1. dissociative step Si<sub>2</sub>H<sub>6</sub>* → 2 SiH<sub>3</sub>* on the Si-terminated NbSi<sub>2</sub>(10-12) slab precovered to 5.2 I nm⁻², A = 1.53 nm²: r²SCAN+rVV10//rev-vdW-DF2 (remark: the same calculation in rev-vdW-DF2 missed its lab check on clean surfaces' barriers; the layer rearranges into a higher form than its reference, and a lower one may exist; an adsorbed state may be short-lived; no saddle, and the path may rise further) ΔE from the separately adsorbed products to the top of the proposed path 2.77 eV
2. bond scission in Si<sub>3</sub>H<sub>8</sub>* to give SiH<sub>3</sub>SiH<sub>2</sub>* and SiH<sub>3</sub>* on Si-terminated NiSi<sub>2</sub>(111) with a pre-existing Cl adlayer of 8.7 atoms per nm², A = 1.15 nm²: rev-vdW-DF2 (remark: this method missed its lab check on clean surfaces' barriers; the surface itself rearranges; the layer rearranges into a higher form than its reference, and a lower one may exist; an adsorbed state may be short-lived; no saddle, and the path may rise further) ΔE from the separately adsorbed products to the top of the proposed path 1.41 eV
3. dissociation step Al(CH<sub>3</sub>)<sub>3</sub>(ad) → Al(CH<sub>3</sub>)<sub>2</sub>(ad) + CH<sub>3</sub>(ad) on Al/Ir-terminated IrAl(110) precovered with 15.6 × 10¹⁴ Ir atoms/cm², A = 1.02 nm²: rev-vdW-DF2 (remark: this method missed its lab check on clean surfaces' barriers; an adsorbed state may be short-lived; no saddle, as the path falls straight to the products; a reactant or product has no intact minimum) ΔE from the separately adsorbed products to the top of the proposed path 0.21 eV
4. CoCl<sub>2</sub>* + H* → CoCl* + HCl* over the Co/Si-terminated (100) face of CoSi at an initial H coverage of 15.4 nm⁻², A = 1.17 nm²: r²SCAN+rVV10//rev-vdW-DF2 (remark: the same calculation in rev-vdW-DF2 missed its lab check on clean surfaces' barriers; the energy of spin polarization is rev-vdW-DF2's; the program warned about an electronic state; no saddle, and the path may rise further; the slab's lower magnetic state isn't used) ΔE from the separately adsorbed products to the top of the proposed path 0.87 eV